Simulation summary

compound  case  functional  remark  shortest bond length C-O [Å]  longest bond length C-O [Å]  bond length C-C [Å]  height above the adsorbate-free surface's top heavy atom [Å]
Al2O3 (amorphous, 7.2 surface F per nm²)  C atom (bonded to 2 O and C) of intact adsorbed acetic acid, 0.90 nm⁻² coverage  r2SCAN+rVV10  one small patch, and a learned potential made the glass; the surface is metastable, as it has a lower form  1.24  1.29  1.49  1.1